Relaxed structures from a DFT study of N on O's site near the interface of SiO2 on the polar faces of GaN

They can include metastable forms and reference structures, such as a clean host or a free molecule. Learned potentials proposed many of the starting structures, and made any amorphous part.

A periodic cell (Ga79H6N76O72Si33, charge +1), relaxed in r2SCAN:
266
Lattice="11.4786 0 0 -0.4415 11.4701 0 0.483 -0.349 25.1699" pbc="T T T"
N 2.29 8.848 0.436
N 8.445 7.198 0.514
N 4.579 11.109 0.61
N 9.366 4.177 0.704
N 6.234 4.874 0.746
N 3.207 5.73 0.714
N 0.103 6.479 0.712
N 5.396 8.005 0.69
N 1.874 0.459 0.843
N 0.993 3.463 0.848
N 10.694 9.559 0.831
N 10.299 1.183 0.914
N 7.182 1.918 0.904
N 7.706 10.347 0.854
N 4.093 2.716 0.964
Ga 10.239 7.73 1.249
Ga 4.057 9.342 1.213
Ga 3.701 0.877 1.346
Ga 7.998 5.427 1.261
Ga 1.865 7.061 1.256
Ga 7.183 8.541 1.325
Ga 1.015 10.087 1.312
Ga 6.743 0.106 1.387
Ga 8.962 2.426 1.436
Ga 2.746 3.991 1.428
Ga 11.108 4.736 1.354
Ga 4.981 6.196 1.365
Ga 0.55 1.697 1.498
Ga 5.862 3.179 1.52
Ga 9.439 10.883 1.497
N 1.88 7.04 3.247
N 10.234 7.768 3.246
N 4.072 9.309 3.224
N 3.659 0.88 3.334
N 11.13 4.715 3.318
N 8.042 5.485 3.257
N 4.966 6.246 3.312
N 7.17 8.527 3.289
N 1.002 10.063 3.283
N 6.734 0.11 3.357
N 0.565 1.666 3.424
N 8.934 2.425 3.396
N 5.849 3.178 3.439
N 2.748 3.966 3.366
N 9.398 10.834 3.429
Ga 3.193 5.76 3.936
Ga 0.103 6.513 3.895
Ga 8.492 7.248 3.927
Ga 5.389 8.038 3.913
Ga 2.328 8.807 3.926
Ga 10.726 9.53 3.944
Ga 1.894 0.366 3.966
Ga 10.272 1.159 4.023
Ga 7.173 1.891 4.007
Ga 4.062 2.668 3.996
Ga 0.981 3.464 3.99
Ga 9.36 4.229 3.955
Ga 6.296 4.986 3.967
Ga 7.617 10.305 3.971
Ga 4.522 11.07 3.954
N 1.877 0.364 5.929
N 0.977 3.444 5.927
N 9.356 4.224 5.912
N 6.284 4.984 5.919
N 3.203 5.745 5.888
N 0.109 6.509 5.876
N 8.491 7.257 5.902
N 5.398 8.033 5.899
N 2.329 8.816 5.899
N 10.729 9.543 5.911
N 4.526 11.076 5.932
N 10.27 1.14 5.981
N 7.157 1.899 5.955
N 4.056 2.674 5.954
N 7.614 10.306 5.955
Ga 8.927 2.434 6.536
Ga 5.834 3.202 6.545
Ga 2.729 3.977 6.548
Ga 11.133 4.718 6.522
Ga 1.888 7.022 6.499
Ga 10.258 7.774 6.534
Ga 7.162 8.51 6.536
Ga 9.405 10.803 6.54
Ga 6.724 0.122 6.555
Ga 3.631 0.877 6.562
Ga 0.579 1.657 6.568
Ga 8.034 5.482 6.573
Ga 4.957 6.245 6.553
Ga 4.087 9.3 6.57
Ga 0.997 10.066 6.582
N 1.915 7.029 8.432
N 3.632 0.874 8.524
N 0.585 1.642 8.53
N 8.915 2.427 8.469
N 5.824 3.204 8.495
N 2.697 3.986 8.494
N 11.129 4.7 8.469
N 8.011 5.476 8.539
N 4.962 6.238 8.52
N 10.25 7.782 8.496
N 7.168 8.509 8.545
N 9.4 10.777 8.544
N 6.742 0.122 8.567
N 4.107 9.306 8.558
N 0.987 10.074 8.569
Ga 10.254 1.152 9.043
Ga 0.148 6.5 9.002
Ga 7.625 10.294 8.987
Ga 7.158 1.957 9.134
Ga 4.03 2.708 9.061
Ga 9.366 4.202 9.112
Ga 2.311 8.776 9.146
Ga 1.89 0.38 9.24
Ga 0.957 3.439 9.183
Ga 6.243 4.96 9.224
Ga 3.188 5.745 9.173
Ga 8.513 7.234 9.168
Ga 5.407 7.986 9.174
Ga 10.733 9.514 9.248
Ga 4.518 11.112 9.169
N 10.225 1.142 10.917
N 3.968 2.746 10.943
N 0.214 6.513 10.868
N 9.361 4.191 11.046
N 7.127 1.997 11.07
N 3.198 5.744 11.102
N 8.516 7.204 11.135
N 2.366 8.784 11.096
N 0.881 3.419 11.207
N 6.198 4.944 11.242
N 5.429 7.998 11.179
N 4.539 11.139 11.188
N 1.921 0.397 11.288
N 10.788 9.469 11.292
Ga 4.111 9.319 11.503
Ga 11.094 4.835 11.607
Ga 0.432 1.576 11.728
Ga 8.937 2.41 11.66
Ga 5.689 3.123 11.735
Ga 8.012 5.38 11.749
Ga 10.344 7.578 11.699
N 7.758 10.405 11.689
Ga 6.755 0.26 11.775
Ga 3.716 1.055 11.776
Ga 2.692 3.979 11.797
Ga 1.877 6.985 11.795
Ga 7.184 8.346 11.846
Ga 9.609 10.911 11.82
Ga 1.108 10.026 11.929
Ga 4.874 6.218 11.954
O 10.611 6.057 13.055
N 7.546 9.614 13.096
O 11.062 0.415 13.238
O 4.798 2.125 13.225
H 2.688 3.948 13.322
H 1.678 6.945 13.307
O 9.167 2.217 13.44
O 8.15 5.389 13.544
O 6.781 0.473 13.55
O 1.492 9.806 13.673
O 4.894 6.459 13.77
Si 9.964 1.115 14.295
Si 9.566 5.651 14.253
Si 7.13 10.799 14.335
O 9.015 -0.092 14.838
Si 4.94 2.484 14.836
O 6.068 3.672 14.89
O 3.255 8.159 14.857
Si 2.415 9.539 14.952
O 3.552 10.714 14.972
O 10.081 4.369 15.056
Si 4.016 6.753 15.108
O 9.58 6.95 15.224
O 3.494 2.991 15.347
O 2.9 5.579 15.292
O 10.733 1.828 15.509
O 6.142 10.345 15.54
O 0.983 3.745 15.697
O 5.391 1.269 15.795
Si 2.526 4.146 15.938
Si 10.927 3.366 15.994
O 7.416 5.859 16.034
Si 4.765 11.136 15.969
Si 6.799 4.34 16.186
O 1.562 9.553 16.309
O 4.857 6.868 16.525
Si 8.536 6.992 16.454
O 7.912 3.309 16.734
O 8.178 8.564 16.681
O 10.517 9.882 16.862
O 5.64 4.508 17.31
O 10.369 3.451 17.525
O 2.676 4.222 17.516
Si 0.512 9.589 17.517
Si 9.036 9.684 17.51
O 4.364 10.776 17.487
O 8.124 11.009 17.7
Si 5.31 6.01 17.856
O 9.164 6.503 17.861
Si 8.837 3.252 18.079
O 0.532 8.159 18.3
O 0.945 10.787 18.536
O 6.649 6.508 18.667
O 8.624 1.861 18.853
Si 2.808 4.928 18.943
O 4.104 5.912 18.921
Si 4.936 -0.169 19.024
Si 8.052 0.36 19.023
O 9.401 9.23 19.029
O 8.35 4.414 19.107
Si 8.17 6.026 19.063
O 6.463 0.325 19.185
O 4.017 1.154 19.238
O 1.505 5.828 19.264
Si 1.011 7.329 19.614
O 3.005 3.684 19.934
O 4.081 10.056 20.003
Si 1.24 -0.102 20.053
O 1.67 1.452 20.22
Si 3.168 2.114 20.249
O 2.271 8.115 20.242
Si 9.474 10.136 20.382
O 8.2 11.122 20.363
O 8.624 6.677 20.457
O 10.749 11.119 20.498
O 11.255 7.162 20.669
Si 2.909 9.423 20.948
O 1.76 10.556 21.064
Si 9.795 7.397 21.315
O 9.515 8.984 21.502
O 3.977 2.171 21.644
O 5.349 0.02 22.331
O 3.257 8.951 22.474
Si 4.83 1.46 22.796
O 9.67 6.759 22.828
O 5.731 8.948 23.411
O 4.913 4.458 23.503
O 11.055 4.575 23.544
O 1.131 7.633 23.494
O 6.04 2.221 23.576
O 9.759 2.214 23.625
O 8.357 4.412 23.635
O 2.318 5.025 23.557
O 1.106 1.183 23.731
O 6.968 6.55 23.653
O 7.781 -0.255 23.817
O 4.267 6.9 23.797
O 8.311 8.624 23.836
Si 2.288 8.697 23.769
O 9.905 10.639 23.839
Ga 5.594 10.687 23.78
O 3.687 1.021 23.936
Ga 0.755 5.888 23.914
Si 8.523 7.038 23.938
O 1.618 10.187 23.874
Si 9.782 3.756 24.045
Ga 6.597 3.989 23.958
Ga 10.843 0.882 24.103
Si 3.767 5.37 24.083
Si 5.728 7.545 24.084
Si 2.299 0.268 24.247
Si 8.436 10.157 24.249
H 7.637 1.534 25.047
H 1.485 3.057 24.994
H 11.119 9.337 24.984
H 4.658 2.388 25.118

A periodic cell (Ga79H6N76O72Si33, charge +3), relaxed in r2SCAN:
266
Lattice="11.4786 0 0 -0.4415 11.4701 0 0.483 -0.349 25.1699" pbc="T T T"
N 2.317 8.879 0.43
N 8.479 7.232 0.498
N 4.614 11.153 0.582
N 9.406 4.215 0.693
N 6.272 4.919 0.738
N 3.246 5.769 0.707
N 0.14 6.509 0.717
N 5.43 8.053 0.666
N 1.034 3.502 0.846
N 10.729 9.596 0.82
N 7.742 10.395 0.834
N 1.905 0.493 0.851
N 10.337 1.222 0.897
N 7.221 1.962 0.883
N 4.135 2.761 0.964
Ga 8.039 5.464 1.249
Ga 1.904 7.094 1.248
Ga 10.274 7.766 1.231
Ga 4.093 9.388 1.187
Ga 3.741 0.92 1.322
Ga 5.022 6.243 1.348
Ga 7.22 8.586 1.297
Ga 1.048 10.122 1.306
Ga 6.777 0.151 1.358
Ga 9 2.464 1.419
Ga 2.787 4.033 1.423
Ga 11.145 4.769 1.352
Ga 0.584 1.739 1.489
Ga 5.908 3.222 1.508
Ga 9.475 10.925 1.476
N 8.092 5.523 3.249
N 1.927 7.078 3.243
N 10.281 7.806 3.236
N 4.12 9.351 3.204
N 6.784 0.155 3.332
N 3.707 0.924 3.319
N 11.176 4.753 3.323
N 5.018 6.287 3.302
N 7.222 8.568 3.262
N 1.05 10.102 3.279
N 0.611 1.711 3.418
N 8.983 2.468 3.382
N 5.904 3.221 3.43
N 2.797 4.01 3.368
N 9.448 10.88 3.409
Ga 1.943 0.413 3.936
Ga 9.403 4.266 3.945
Ga 3.248 5.805 3.918
Ga 0.15 6.554 3.875
Ga 8.536 7.289 3.906
Ga 5.446 8.083 3.882
Ga 2.38 8.846 3.9
Ga 10.768 9.571 3.916
Ga 7.666 10.347 3.938
Ga 4.576 11.113 3.921
Ga 10.318 1.202 4.003
Ga 7.226 1.931 3.988
Ga 4.12 2.709 3.97
Ga 1.03 3.505 3.979
Ga 6.35 5.026 3.951
N 1.935 0.416 5.915
N 7.223 1.943 5.944
N 4.129 2.718 5.941
N 1.037 3.489 5.933
N 9.408 4.261 5.917
N 6.35 5.023 5.917
N 3.268 5.794 5.886
N 0.167 6.55 5.875
N 8.544 7.294 5.889
N 5.469 8.076 5.876
N 2.39 8.852 5.888
N 10.779 9.585 5.888
N 7.678 10.35 5.913
N 4.589 11.12 5.904
N 10.328 1.192 5.97
Ga 6.799 0.155 6.528
Ga 3.701 0.92 6.513
Ga 0.628 1.698 6.542
Ga 8.985 2.47 6.535
Ga 5.909 3.238 6.53
Ga 2.804 4.015 6.501
Ga 11.18 4.76 6.493
Ga 5.034 6.295 6.515
Ga 1.944 7.062 6.471
Ga 10.305 7.818 6.493
Ga 7.233 8.571 6.523
Ga 4.161 9.343 6.515
Ga 1.048 10.11 6.515
Ga 9.454 10.852 6.516
Ga 8.096 5.528 6.566
N 6.818 0.158 8.504
N 3.707 0.921 8.494
N 8.981 2.456 8.495
N 5.908 3.242 8.508
N 2.791 4.027 8.464
N 11.175 4.746 8.465
N 5.051 6.285 8.504
N 1.973 7.067 8.453
N 10.303 7.823 8.473
N 7.25 8.572 8.51
N 4.187 9.347 8.52
N 1.054 10.12 8.52
N 9.485 10.843 8.49
N 0.652 1.7 8.551
N 8.087 5.515 8.565
Ga 0.173 6.544 8.941
Ga 10.315 1.18 9.048
Ga 4.114 2.743 9.034
Ga 2.398 8.861 9.031
Ga 1.974 0.41 9.142
Ga 7.218 1.95 9.122
Ga 1.044 3.524 9.098
Ga 9.42 4.223 9.129
Ga 3.297 5.772 9.082
Ga 5.51 8.043 9.132
Ga 7.721 10.361 9.111
Ga 4.615 11.157 9.088
Ga 6.318 5 9.21
Ga 8.558 7.298 9.152
Ga 10.784 9.569 9.162
N 4.049 2.779 10.935
N 0.245 6.547 10.864
N 10.339 1.181 10.988
N 7.182 1.929 11.105
N 1 3.535 11.141
N 9.414 4.193 11.101
N 3.293 5.792 11.083
N 2.432 8.869 11.051
N 7.79 10.374 11.062
N 4.612 11.17 11.113
N 8.565 7.272 11.164
N 5.526 8.054 11.155
N 10.837 9.495 11.197
N 2.001 0.423 11.291
N 6.246 4.978 11.28
Ga 1.972 7.069 11.309
Ga 0.599 1.705 11.435
Ga 4.213 9.364 11.439
Ga 11.147 4.858 11.618
Ga 6.879 0.114 11.699
Ga 3.819 1.061 11.707
Ga 8.978 2.395 11.714
Ga 5.787 3.12 11.7
Ga 10.382 7.648 11.656
Ga 9.559 10.873 11.725
Ga 2.8 4.018 11.769
Ga 8.065 5.451 11.75
Ga 7.314 8.62 11.765
Ga 4.968 6.33 11.93
Ga 1.096 10.067 11.856
O 10.729 6.067 13.091
O 4.959 1.962 13.19
H 2.85 3.995 13.294
O 10.59 -0.167 13.417
O 8.77 1.785 13.423
O 6.211 10.576 13.377
O 8.226 5.359 13.544
N 7.061 9.139 13.579
O 1.461 9.53 13.577
O 4.524 6.718 13.738
Si 9.648 5.598 14.242
Si 9.662 0.793 14.337
Si 4.946 2.391 14.782
Si 7.018 10.239 14.848
O 5.992 3.651 14.862
O 10.148 4.246 14.947
Si 2.183 9.572 14.975
O 3.496 10.497 14.957
O 8.629 -0.201 15.143
Si 3.869 6.573 15.182
O 3.477 2.808 15.313
O 2.811 5.361 15.308
O 9.598 6.857 15.268
O 10.547 1.649 15.384
O 2.702 7.912 15.355
O 5.415 1.11 15.65
O 0.954 3.42 15.691
Si 10.85 3.15 15.912
Si 2.464 3.895 15.965
O 7.317 5.864 15.993
O 5.88 10.15 15.963
H 2.138 7.664 16.112
Si 4.553 11.076 16.079
Si 6.745 4.322 16.152
O 1.315 9.807 16.268
Si 8.458 6.98 16.403
O 4.726 6.758 16.547
O 8.099 8.598 16.528
O 7.87 3.293 16.655
O 10.346 9.974 16.886
O 5.588 4.435 17.285
O 10.299 3.281 17.442
O 2.624 4.043 17.536
Si 8.882 9.691 17.523
O 3.924 10.941 17.533
Si 0.334 9.733 17.556
O 7.91 10.954 17.73
O 9.032 6.586 17.85
Si 5.223 5.897 17.898
Si 8.765 3.186 18.025
O 0.501 8.246 18.206
O 0.768 10.901 18.581
O 6.546 6.434 18.682
O 8.455 1.825 18.817
Si 2.649 4.861 18.927
O 3.996 5.781 18.921
Si 7.846 0.341 19.029
O 8.336 4.399 19.012
O 1.382 5.866 19.036
O 9.249 9.209 19.02
Si 4.692 -0.071 19.077
O 6.25 0.338 19.102
Si 8.095 6.002 19.053
O 3.838 1.276 19.328
Si 0.928 7.349 19.522
O 2.695 3.712 20.033
O 3.872 10.135 20.019
Si 1.05 -0.102 20.15
O 2.222 8.055 20.171
O 1.538 1.411 20.439
Si 2.989 2.166 20.399
O 8.558 6.627 20.447
Si 9.287 10.131 20.385
O 7.977 11.076 20.358
O 10.527 11.159 20.491
O 11.165 7.198 20.558
Si 2.755 9.384 20.941
O 1.496 10.394 21.073
Si 9.727 7.387 21.283
O 9.393 8.964 21.472
O 3.903 2.271 21.718
O 5.351 0.104 22.294
O 3.206 8.93 22.429
Si 4.829 1.529 22.811
O 9.664 6.773 22.795
O 5.72 8.995 23.372
O 4.949 4.519 23.482
O 11.082 4.615 23.523
O 2.349 5.063 23.549
O 1.115 7.668 23.509
O 6.054 2.279 23.569
O 9.791 2.252 23.61
O 8.39 4.458 23.631
O 6.979 6.589 23.632
O 1.141 1.208 23.72
Ga 5.615 10.741 23.73
O 7.806 -0.228 23.776
O 4.278 6.951 23.792
Si 2.292 8.713 23.778
O 8.325 8.652 23.836
O 9.931 10.672 23.808
Ga 0.784 5.913 23.923
Si 8.537 7.062 23.928
O 1.667 10.22 23.875
O 3.723 1.048 23.964
Si 9.815 3.793 24.034
Ga 6.627 4.046 23.952
Ga 10.873 0.917 24.088
Si 3.797 5.414 24.074
Si 5.745 7.596 24.06
Si 8.463 10.192 24.229
Si 2.328 0.3 24.26
H 7.678 1.587 25.026
H 1.526 3.101 24.991
H 11.158 9.368 24.972
H 4.706 2.444 25.118

A periodic cell (Ga79H6N76O72Si33, charge +2, net moment 1 μB), relaxed in r2SCAN:
266
Lattice="11.4786 0 0 -0.4415 11.4701 0 0.483 -0.349 25.1699" pbc="T T T"
N 2.29 8.874 0.432
N 8.441 7.228 0.527
N 4.582 11.143 0.606
N 9.369 4.207 0.707
N 6.236 4.905 0.745
N 3.21 5.758 0.719
N 0.103 6.505 0.718
N 5.397 8.04 0.69
N 1.88 0.489 0.843
N 10.699 9.591 0.83
N 10.305 1.212 0.913
N 7.188 1.951 0.9
N 1 3.493 0.852
N 7.71 10.382 0.855
N 4.102 2.747 0.964
Ga 1.869 7.09 1.249
Ga 10.241 7.762 1.245
Ga 4.059 9.376 1.205
Ga 3.708 0.909 1.342
Ga 8.001 5.453 1.263
Ga 7.183 8.577 1.325
Ga 1.021 10.117 1.306
Ga 6.746 0.141 1.38
Ga 8.968 2.455 1.433
Ga 2.755 4.02 1.429
Ga 11.112 4.763 1.354
Ga 4.987 6.229 1.362
Ga 0.555 1.728 1.495
Ga 5.871 3.212 1.519
Ga 9.444 10.916 1.494
N 1.894 7.075 3.243
N 10.245 7.804 3.246
N 4.087 9.346 3.221
N 3.674 0.917 3.336
N 11.143 4.747 3.323
N 8.055 5.518 3.263
N 4.984 6.283 3.314
N 7.183 8.565 3.289
N 1.017 10.1 3.282
N 6.748 0.148 3.355
N 0.579 1.703 3.427
N 8.948 2.46 3.396
N 5.866 3.213 3.441
N 2.764 4.001 3.372
N 9.412 10.874 3.428
Ga 3.211 5.799 3.926
Ga 0.118 6.55 3.879
Ga 8.502 7.285 3.921
Ga 5.406 8.077 3.908
Ga 2.345 8.842 3.913
Ga 10.738 9.568 3.931
Ga 4.539 11.106 3.947
Ga 1.91 0.405 3.958
Ga 10.285 1.198 4.019
Ga 7.19 1.927 4.006
Ga 4.084 2.703 3.992
Ga 0.998 3.501 3.988
Ga 9.371 4.262 3.954
Ga 6.31 5.019 3.967
Ga 7.631 10.343 3.963
N 1.904 0.411 5.934
N 1.005 3.489 5.937
N 9.374 4.259 5.921
N 6.307 5.019 5.928
N 3.232 5.791 5.883
N 0.133 6.551 5.864
N 8.507 7.298 5.902
N 5.426 8.078 5.903
N 2.356 8.854 5.893
N 10.748 9.588 5.901
N 7.64 10.35 5.945
N 4.551 11.115 5.93
N 10.293 1.19 5.989
N 7.185 1.938 5.961
N 4.091 2.713 5.96
Ga 8.946 2.472 6.549
Ga 2.769 4.022 6.525
Ga 11.15 4.768 6.502
Ga 4.987 6.291 6.54
Ga 1.91 7.061 6.482
Ga 10.28 7.814 6.504
Ga 7.191 8.566 6.541
Ga 1.02 10.102 6.549
Ga 9.424 10.849 6.532
Ga 6.754 0.156 6.554
Ga 3.667 0.916 6.551
Ga 0.601 1.7 6.556
Ga 5.87 3.236 6.555
Ga 8.057 5.525 6.566
Ga 4.112 9.342 6.559
N 1.941 7.067 8.424
N 6.773 0.158 8.546
N 3.679 0.916 8.533
N 8.936 2.462 8.507
N 5.872 3.235 8.527
N 2.759 4.041 8.477
N 11.145 4.76 8.457
N 8.045 5.52 8.545
N 5.006 6.289 8.518
N 10.28 7.825 8.466
N 1.02 10.111 8.542
N 9.439 10.843 8.525
N 0.622 1.702 8.554
N 7.209 8.578 8.552
N 4.133 9.352 8.568
Ga 10.285 1.195 9.036
Ga 0.171 6.558 8.993
Ga 4.07 2.753 9.06
Ga 1.008 3.539 9.103
Ga 9.391 4.246 9.115
Ga 8.548 7.287 9.135
Ga 5.449 8.041 9.148
Ga 2.335 8.814 9.121
Ga 7.672 10.371 9.073
Ga 1.937 0.401 9.173
Ga 7.178 1.949 9.166
Ga 6.279 5.006 9.217
Ga 3.233 5.805 9.153
Ga 10.755 9.557 9.186
Ga 4.577 11.153 9.166
N 0.229 6.578 10.868
N 10.293 1.2 10.969
N 4.013 2.783 10.958
N 7.152 1.917 11.144
N 0.953 3.553 11.13
N 9.381 4.235 11.068
N 3.256 5.818 11.082
N 8.543 7.285 11.12
N 2.364 8.83 11.082
O 7.756 10.366 11.091
N 6.232 4.98 11.249
N 5.473 8.078 11.202
N 10.78 9.51 11.208
N 4.586 11.165 11.224
N 1.948 0.431 11.287
Ga 0.567 1.734 11.433
Ga 4.104 9.353 11.468
Ga 11.117 4.907 11.6
Ga 3.751 1.078 11.745
Ga 8.954 2.459 11.672
Ga 5.752 3.146 11.704
Ga 10.364 7.637 11.713
Ga 7.251 8.549 11.658
Ga 9.616 10.928 11.728
Ga 2.76 4.065 11.768
Ga 8.034 5.465 11.751
Ga 1.904 7.026 11.785
Ga 1.078 10.049 11.899
Ga 6.738 0.244 12.047
Ga 4.92 6.277 11.974
O 10.629 6.095 13.071
O 4.954 1.979 13.208
H 2.755 3.99 13.289
H 1.724 6.924 13.295
O 10.486 -0.059 13.43
O 8.922 2.115 13.438
O 8.153 5.482 13.544
N 7.72 9.191 13.595
O 1.309 9.686 13.642
O 4.82 6.505 13.787
N 8.836 8.909 13.85
Si 9.67 1.014 14.337
Si 9.585 5.635 14.256
Si 6.862 10.823 14.286
Si 4.908 2.485 14.793
O 6.041 3.654 14.852
O 10.057 4.259 14.925
O 3.19 8.203 14.914
O 8.476 0.119 15.046
Si 2.21 9.499 14.951
O 3.192 10.818 15.013
Si 3.929 6.766 15.127
O 3.452 2.991 15.244
O 5.711 10.283 15.249
O 2.813 5.574 15.28
O 10.619 1.729 15.42
O 9.629 6.824 15.352
O 0.934 3.63 15.634
O 5.336 1.228 15.716
Si 10.864 3.265 15.914
Si 2.457 4.114 15.891
Si 4.474 11.146 15.939
O 7.376 5.801 16.042
Si 6.746 4.297 16.181
O 1.342 9.452 16.287
O 4.782 6.828 16.542
Si 8.501 6.9 16.506
O 7.84 3.24 16.708
O 8.074 8.465 16.667
O 10.34 9.875 16.891
O 5.56 4.45 17.273
O 10.299 3.371 17.442
O 2.613 4.149 17.468
Si 0.342 9.564 17.529
Si 8.871 9.604 17.534
O 4.248 10.775 17.471
O 7.895 10.881 17.707
Si 5.23 5.94 17.861
O 9.095 6.447 17.928
Si 8.781 3.167 18.045
O 0.375 8.152 18.333
O 0.824 10.78 18.502
O 6.572 6.4 18.692
O 8.573 1.76 18.792
Si 2.696 4.868 18.901
O 4.014 5.824 18.909
Si 4.813 -0.176 19.026
Si 7.92 0.298 19.023
O 9.239 9.148 19.042
O 8.301 4.318 19.09
Si 8.095 5.93 19.107
O 6.33 0.339 19.191
O 3.877 1.133 19.21
O 1.396 5.793 19.164
Si 0.917 7.28 19.595
O 2.832 3.635 19.911
Si 1.119 -0.16 20.044
O 3.966 10.035 19.976
O 2.211 8.032 20.2
O 1.568 1.381 20.273
Si 3.05 2.079 20.258
Si 9.347 10.075 20.382
O 8.068 11.06 20.361
O 8.554 6.569 20.506
O 10.618 11.067 20.456
O 11.187 7.096 20.677
Si 2.81 9.356 20.914
O 1.615 10.441 21.026
Si 9.73 7.337 21.326
O 9.428 8.923 21.495
O 3.925 2.166 21.612
O 5.318 0.04 22.319
O 3.209 8.914 22.43
Si 4.807 1.489 22.772
O 9.648 6.751 22.857
O 5.701 8.978 23.406
O 6.03 2.252 23.529
O 4.903 4.482 23.504
O 11.056 4.589 23.544
O 1.095 7.667 23.516
O 9.752 2.233 23.632
O 8.351 4.429 23.641
O 2.311 5.059 23.563
O 1.104 1.204 23.729
O 6.954 6.573 23.66
O 7.775 -0.232 23.809
O 4.258 6.927 23.803
Si 2.276 8.712 23.762
Ga 5.587 10.722 23.765
O 9.9 10.659 23.829
O 3.682 1.073 23.936
Ga 6.589 4.011 23.948
Ga 0.743 5.913 23.917
O 8.293 8.646 23.851
O 1.653 10.221 23.862
Si 9.779 3.777 24.046
Si 8.506 7.059 23.958
Ga 10.842 0.903 24.099
Si 3.762 5.397 24.086
Si 5.718 7.577 24.083
Si 2.305 0.301 24.247
Si 8.431 10.183 24.249
H 7.648 1.568 25.042
H 1.492 3.091 24.997
H 11.122 9.364 24.982
H 4.66 2.418 25.117
